According to HSE06, hexagonal diamond silicon (under +0.75% shear between [112̄0] and [0001]) has a mean distance to the nearest neighbour of 2.349 Å, a shortest distance from Si to its first shell of neighbours of 2.349 Å and a longest distance from Si to its first shell of neighbours of 2.369 Å. At the PBEsol level, MgAg₅Al₄ [P4/mmm] (at the lattice parameters of MgPd₅Al₄) shows a mean distance to the nearest neighbour of 2.640 Å and a mean distance from the Ag site to its first shell of neighbours of 2.797 Å.